According to the learned potential PET-OMATPES, at its own relaxed structure and not DFT's, BeUCO6 in Cm has a mean atomic volume of the MLFF-optimized structure of 13.52 Å3/atom, a MLIP formation energy (MLIP-relaxed structures) of -2.462 eV per atom and a MLIP energy above competing phases (MLIP-relaxed structures) of 115 meV/atom.
According to r2SCAN, YbMgS2 in R-3m has an atomic volume of 19.8 Å3/atom.